When a Pd(001) top electrode / P4mm PbTiO$_{3}$(001) / SrO-terminated SrRuO$_{3}$(001) bottom electrode stack under short-circuit conditions (17 cation planes thick, ending in TiO2, cubic perovskite SrRuO3 and fcc Pd strained to fit the film, abrupt single-domain model, polarized toward the top interface, planes counted from the interface that the polarization points away from) is calculated with r2SCAN+rVV10 (remark: not checked against measurements), the density of states at the Fermi level in cation plane 13 is 0.0010 per eV per cation, the density of states at the Fermi level in cation plane 14 is 0.00051 per eV per cation, the density of states at the Fermi level in cation plane 15 is 0.024 per eV per cation, the density of states at the Fermi level in cation plane 16 is 0.020 per eV per cation and the density of states at the Fermi level in cation plane 17 is 0.10 per eV per cation.